Calculated properties

Compound, Symmetry, Case, expt., Method, Energy of formation [eV/atom]
Y2Co7, "R-3m, no. 166", -, -, GGA-PBE, -0.15
Sc2Ir, "I4/mcm, no. 140", -, -, r²SCAN, -0.83
SrMg5P4, "P-3m1, no. 164", -, -, LAK, -0.92
SnPO4, "C2, no. 5", -, -, r²SCAN+rVV10, -2.15
AgMnF3, I4/mcm, -, -, HSE, -2.18
Fe2ZrSn, Fm-3m, -, -, GGA-PBE, -0.22
PbF2, Fm-3m, -, "formation enthalpy -675.99 kJ/mol, or -2.3354 eV/atom (β, 298.15 K)", r²SCAN+rVV10, -2.58
K2MnMo2O8, "P1, no. 1", -, -, r²SCAN+U, -2.10
PbMgGe2O6, "C2/m, no. 12", -, -, r²SCAN+rVV10, -1.97
Ca2FeH6, "Fm-3m, no. 225", -, -, GGA-PBE, -0.54
LiNdPb6, "Fm-3m, no. 225", -, -, LDA, -0.27
SrCd2, P63/mmc, -, -, r²SCAN, -0.35
CsAs4O6F, "C2/m, no. 12", -, -, r²SCAN+rVV10, -1.56
ZnTa4Te4S4, F-43m, no spin, -, GGA-PBE, -0.72
Pd2B, "Pnnm, no. 58", -, -, r²SCAN, -0.28
Ca3Ni2Ge7, "Cmmm, no. 65", -, -, r²SCAN, -0.45